Simulation summary

trigonal TiBeN$_2$ (P3m1)
functional: r²SCAN
mean atomic volume: 8.8 A^3/atom